DFT results

With rev-vdW-DF2, we obtain for a single P-for-Mo substitution 1.2 Å deep in the Si-terminated (10-11) slab of hexagonal MoSi<sub>2</sub> (P relaxes off the site) (remark: a host atom moved far off its site) a height of P above the clean surface's top atoms of 0.53 Å, a displacement of P from the lattice site of 1.83 Å, a distance from P to the nearest Si of 2.27 Å, a Bader charge of P of -0.96 e and a largest displacement of a host atom of 1.43 Å.